Calculated properties

Crystal  Symmetry  Functional  Density of states within about 0.4 eV of the Fermi level [states/eV per atom]  Spin polarisation near the Fermi level [%]  Largest spin moment on one atom [μB]
ZnCr2Te4  Fd-3m  r2SCAN  0.140  76.29  3.258